First-principles data

MACE-MPA-0 (machine-learned potential) gives Ca2Cd2O3S (P4/mmm, tetragonal) a volume of 16.3 Å³ per atom.

MACE-MPA-0 (machine-learned potential) gives Rb2PbSnIBr5 (Pmmm, orthorhombic) a volume of 43.5 Å³ per atom.